Compound; Space group; Theory; Magnetic moment per atom [Bohr magnetons per atom]
Ba3MoB2O9; Cm, no. 8; r²SCAN; 0.00
LaC4; Pbam; GGA-PBE; 0.00
CsYSe2; P63/mmc; GGA-PBE; 0.00
manganese cobalt phosphide (MnCo4P); R3m, no. 160; r²SCAN; 1.68